{"compound": "Ba1 Bi2 Sn1", "space_group": "#63", "system": "+2% biaxial strain in the (100) plane", "method": "DFT (LDA)", "electronic density of states near the Fermi level (within about 0.2 eV) [states/eV per atom]": 0.467}
{"compound": "Pt1 Se4 Ta1", "space_group": "#164", "system": "P-3m1 order with 0% unlike pairs", "method": "HSE06+D3(BJ)", "calculated band gap [eV]": 0.00}